{"compound": "NiPS3", "space_group": "C2/m", "system": "neutral S-on-Ni antisite, 30-atom cell", "method": "PBE+D3(BJ)", "total spin moment per cell [Bohr magnetons]": 2.001, "max. atomic spin moment ms [Bohr magnetons]": 1.102}
{"compound": "SnSi5C6", "space_group": "P3m1", "system": "C_{i}^× center, supercell size: 36 atoms", "method": "GGA-PBE", "total spin moment per cell [Bohr magnetons]": 2, "max. atomic spin moment ms [Bohr magnetons]": 0.232}